Ti<sub>2</sub>Ni<sub>9</sub>Sb (space group P4/mmm), Si replacing Sb, 1 of 4 replaced | DFT-r2SCAN | near-Fermi-level density of states (DOS, window half-width ≈ 0.4 eV) 0.440 states/eV per atom